Simulation summary

| Compound | Symmetry | Method | Remark | Largest atomic magnetic moment [Bohr magnetons] | μ_0M [T] |
|---|---|---|---|---|---|
| KAg23Ni7AuF48 | P-1 | r²SCAN+U | the magnetic order is undecided | 1.73 | 0.05 |